DFT results

[r2SCAN+rVV10] α-cristobalite SiO2(101) with 2.4 OSiMe3 and 2.4 OH per nm², S atom (in Cl2OS; bonded to O and 2 Cl, and to C of the surface) of reacted SOCl2 (turned into CH3Cl2OS (with CH3 from the slab, on Si)), coverage 0.61 per nm² (remark: one of several forms of this termination; other products may be lower): bond distance R(S–O) = 1.67 Å, smallest bond length d(S–Cl) = 2.06 Å, S-Cl bond length (max) = 2.43 Å, distance from adsorbate S to the bonded surface C atom = 1.80 Å, z − z(top heavy atom of the adsorbate-free surface) = -0.5 Å